Computed values

reaction Ir(hfac)(CO)2* + O* → Ir(CF3C(O)CC(CF3)O)(CO)2* + OH* on Ir(211) precovered with 5.5 O per nm², 1.82 nm² cell, hfac: hexafluoroacetylacetonate; rev-vdW-DF2 (remark: this method missed its lab check on clean surfaces' barriers; the layer rearranges into a higher form than its reference, and a lower one may exist; the search may have missed a lower arrangement of the layer); activation energy relative to the separately adsorbed reactants: 0.92 eV
a single Ti adatom on Zn(0001); r²SCAN+rVV10 (remark: functionals disagree on its spin); distance to the closest Zn atom at the energetically most favorable site: 2.42 Å; height above the topmost atom of the clean surface at the most stable adsorption site: 1.70 Å; Bader charge at the preferred adsorption site: 0.95 e; absolute Hirshfeld spin moment of the adatom at its most stable site: 1.48 μB
H2* dissociation to 2 H* on Si-terminated tetragonal WSi2(112) in the presence of preadsorbed hydrogen (9.6 atoms/nm²), 1.24 nm² cell; harmonic transition-state theory on r²SCAN+rVV10//rev-vdW-DF2 (remark: the same calculation in rev-vdW-DF2 missed its lab check on clean surfaces' barriers; the layer rearranges into a higher form than its reference, and a lower one may exist); base-10 logarithm of the per-site reverse rate constant in s⁻¹ at 300 °C and unit coverages: 0.6
EtOH adsorbed on fluorinated wurtzite ZnO(0001), with 5.6 bridging F per nm², coverage 0.92 per nm², intact; r²SCAN+rVV10 (remark: the slab has an unscreened polarization field; a bond of the surface opens); shortest O(adsorbate)-Zn(surface) bond length: 2.00 Å; shortest O-H···F hydrogen bond length, from adsorbate H to acceptor F: 1.44 Å; largest O-H bond length change upon adsorption: 0.066 Å; largest C-O bond length change upon adsorption: 0.013 Å
BN (boron nitride) in #216, boron recoil atom, bonded to 4 N, 184-atom cell at 0 K, kicked along [-1 1 0.2], 43° from pointing at a bonded neighbour, on a line that passes 0.3 Å from the B atom 2.5 Å ahead; r²SCAN molecular dynamics; maximum displacement of the primary knock-on atom after a recoil of 29.7 eV: 3.35 Å; maximum displacement of the primary knock-on atom after a recoil of 32.6 eV: 3.44 Å; maximum displacement of the primary knock-on atom after a recoil of 35.7 eV: 3.51 Å; maximum displacement of the primary knock-on atom after a recoil of 42.8 eV: 3.61 Å; maximum displacement of the primary knock-on atom after a recoil of 51.4 eV: 3.73 Å; maximum displacement of the primary knock-on atom after a recoil of 61.6 eV: 3.75 Å
B3 aluminium antimonide, hydrogen interstitial defect (H_i), charge +1, no free-carrier scattering, 1e20 defects/cm³; PBEsol (partly with r²SCAN force constants) + T-matrix and Boltzmann transport (remark: the same calculation in r2SCAN missed its lab check on dopants that give free carriers; the defect's scattering is probably a little low; rough, as an atom is too loosely held to be harmonic); lattice thermal conductivity reduction at 300 K: 41 %; increase in thermal resistivity at 300 K: 17 m K/kW
hexagonal lanthanum sesquioxide, defect pair of substitutional nitrogen on the oxygen site and substitutional nitrogen on the oxygen site (NO–NO), charge +2, spin 1, on the O site with 6 La at a mean 2.73 Å and the O site with 4 La at a mean 2.39 Å, about Cs symmetry, nucleus: La with 6 O at 2.32 to 2.83 Å and 2 N at 2.61 to 2.93 Å, 2.93 Å from the atom with the most spin; HSE06 hybrid DFT; ∫(ρ↑ − ρ↓) dV over the atom's Voronoi cell: 0.032 electrons; p-projected spin magnetization within the atom's PAW sphere: 0.003 electrons; d contribution to the site's PAW-sphere spin magnetisation: 0.012 electrons; f-orbital spin population in the atom's PAW sphere: 0.008 electrons
surface-hydroxylated m-HfO2(001) (7.6 OH_br/nm²), surface Hf atom (bonded to 6 O, and to F of the adsorbate; 0.9 Å below the adsorbate-free surface's top heavy atom; one of 2 alike) beside reacted F2 (split into 2 × F (on Hf)), coverage 0.95 per nm²; r²SCAN ΔSCF on r²SCAN+rVV10 geometries (remark: its lab check passed, but had no case like this; other products may be lower; less sure for a transition metal in a compound); Hf 4f7/2 binding energy shift relative to the substrate peak: -0.13 eV; initial-state contribution to the Hf 4f7/2 core-level shift relative to the substrate peak: -0.48 eV; final-state contribution to the Hf 4f7/2 core-level shift relative to the substrate peak: 0.35 eV